Computed values

HISS + transition-state theory with a kT/h prefactor run on a C dangling bond (backed by three Si, a C adatom over a second-layer C) near the interface of SiO2 on the polar faces of 4H-SiC, 0.5 Å into the amorphous SiO2 from interface 1, the Si face, (0001), of 4H-SiC against SiO2, total charge +1, reaction: among the atoms of C-H + H in a bond of the channel, a step that breaks C-H, Si-C and Si-H and forms C-Si and C-H (remark: one path at one site in one model; a more direct path may be much lower; the same calculation in HSE06 missed its lab check) finished: log₁₀ of the forward reaction rate (s⁻¹) including zero-point energy at 125 °C = -0.9, log₁₀ of the forward reaction rate (s⁻¹) including zero-point energy at 400 °C = 5.0, log10(k_rev/s⁻¹) with zero-point energy correction at 125 °C = -33.6, log10(k_rev/s⁻¹) with zero-point energy correction at 400 °C = -14.4
r2SCAN + transition-state theory with a kT/h prefactor run on Si dangling bond backed by two O and one Si near the SiO2/Si(111) interface, 1.4 Å into the amorphous SiO2 from interface 1, total charge +1, reaction: Si-H + H in a bond of the channel → bare Si + H2 (remark: one path at one site in one model; the reactants have a lower arrangement; the same calculation in HSE06 missed its lab check) finished: log₁₀ of the forward reaction rate (s⁻¹) including zero-point energy at 125 °C = -0.4, log₁₀ of the forward reaction rate (s⁻¹) including zero-point energy at 400 °C = 5.3
r2SCAN + transition-state theory with a kT/h prefactor run on unsaturated bond on a Si atom bonded to three O atoms, close to the interface of SiO2 on Si0.5Ge0.5(001) strained to match Si, 3.6 Å into the amorphous SiO2 from interface 2, total charge 0, reaction: Si-H → bare Si + H on a nearby anion (remark: one path at one site in one model; the same calculation in HSE06 missed its lab check) finished: log₁₀ of the forward reaction rate (s⁻¹) including zero-point energy at 125 °C = -33.0, log₁₀ of the forward reaction rate (s⁻¹) including zero-point energy at 400 °C = -14.0, log10(k_rev/s⁻¹) with zero-point energy correction at 125 °C = 0.3, log10(k_rev/s⁻¹) with zero-point energy correction at 400 °C = 5.7
r2SCAN + transition-state theory with a kT/h prefactor run on Si DB backed by three Si atoms near the Si(001)/HfO2 interface, 0.7 Å into the Si from interface 2, the lower (001) face of Si against HfO2, total charge 0, reaction: Si-H + H′2 → Si-H′ + HH′ (remark: one path at one site in one model; the same calculation in HSE06 missed its lab check) finished: log₁₀ of the forward reaction rate (s⁻¹) including zero-point energy at 125 °C = -9.6, log₁₀ of the forward reaction rate (s⁻¹) including zero-point energy at 400 °C = -0.1, log10(k_rev/s⁻¹) with zero-point energy correction at 125 °C = -4.0, log10(k_rev/s⁻¹) with zero-point energy correction at 400 °C = 3.1
r2SCAN+rVV10 + transition-state theory with a kT/h prefactor run on trivalent Si center back-bonded to two Si atoms and one O atom near the Si(001)/Al2O3 interface, 0.6 Å into the Si from interface 2, the lower (001) face of Si against Al2O3, total charge 0, reaction: Si• + HF → Si-F + H (remark: one path at one site in one model; the released atom ends up bonded, not free; an end point may not be fully relaxed; more than one step, with one saddle converged; the path dips below its start; not checked against measurements) finished: log₁₀ of the forward reaction rate (s⁻¹) including zero-point energy at 125 °C = 2.5, log₁₀ of the forward reaction rate (s⁻¹) including zero-point energy at 400 °C = 7.0
r2SCAN + transition-state theory with a kT/h prefactor run on Si dangling bond (Si₂Ge back-bonds) near the interface of SiO2 with Si0.75Ge0.25(110) strained to the Si lattice, 0.8 Å into the Si0.75Ge0.25 from interface 2, total charge 0, reaction: Si-H → bare Si + H in a nearby bond (remark: one path at one site in one model; more than one step, with one saddle converged; the same calculation in HSE06 missed its lab check) finished: log₁₀ of the forward reaction rate (s⁻¹) including zero-point energy at 125 °C = -19.2, log₁₀ of the forward reaction rate (s⁻¹) including zero-point energy at 400 °C = -5.9